tetragonal Ce3Si6N11 (P4bm) was studied in r²SCAN, where its opposite-spin valence band edge below the VBM equals 1.97 eV and its fully spin-polarised energy range at the bottom of the conduction band equals 0.60 eV.